Simulation summary

According to DD-PBE0 on HSE06 geometries, the nitrogen–nitrogen complex (N_{O}–N_{O}) in sapphire (Al2O3) (charge -1, spin 1/2, about C1 symmetry, nucleus: Al with 2 N at 1.84 to 1.99 Å and 4 O at 1.87 to 2.09 Å, 1.99 Å from the atom with the most spin) (remark: the sign means little, as η is near 1) has a ²⁷Al quadrupolar coupling constant of -9.60 MHz.
According to PBEsol on HSE06 geometries, arsenic incorporated on the aluminum sublattice in AlN (charge -1, spin 1/2, about Cs symmetry, nucleus: Al with 4 N at 1.88 to 1.90 Å, 5.07 Å from the atom with the most spin, mean of 2 alike) (remark: this charge is never the stable one) has a ²⁷Al quadrupolar coupling constant of 1.57 MHz and a Voronoi spin population of the atom of 0.004 electrons.